We ran DFT-r2SCAN on oxygen-vacancy–hydrogen complex near the interface of an amorphous SiO2 film on amorphous InGaZnO4 (depth in a-SiO2 = 5.6 Å, relative to interface 1) (remark: one site in one model; the passivant doesn't stay bonded at the defect; binding against interstitial H probably comes from the glass's unlike sites, not an attraction; an unsure charge correction; its depth differs with its charge; not checked against measurements) and found that its binding energy of H relative to interstitial H at 4.1 Å into the amorphous SiO2, positive for bound, EF at the a-InGaZnO4 midgap is 0.78 eV.